Computed values

- Nb3NiC [Cmcm]: DFT-r2SCAN D(EF) 0.71 per eV per atom
- Hf2Co2Ag [P4/mbm]: DFT-r2SCAN D(EF) 0.67 per eV per atom
- PtAu14In [Amm2]: DFT-r2SCAN D(EF) 0.29 per eV per atom
- TaRh5Ga4 [P4/mmm]: DFT-r2SCAN D(EF) 0.33 per eV per atom
- W2MoB [Cmcm]: DFT-r2SCAN D(EF) 0.51 per eV per atom
- Ca8IrIn2 [C2/m]: DFT-r2SCAN D(EF) 0.86 per eV per atom
- Zr5Pb3O [P6_3/mcm]: DFT-r2SCAN D(EF) 0.60 per eV per atom
- Nb2Ni2Au [P4/mbm]: DFT-r2SCAN D(EF) 0.78 per eV per atom
- YCu11Zn [C2/m]: DFT-r2SCAN D(EF) 0.32 per eV per atom
- Ba3Pt4Bi4 [P-1]: r2SCAN+rVV10 D(EF) 0.51 per eV per atom
- Sr2P3 [Pnna]: DFT-r2SCAN D(EF) 0.30 per eV per atom
- Sr3PdAg3 [C2/m]: DFT-r2SCAN D(EF) 0.42 per eV per atom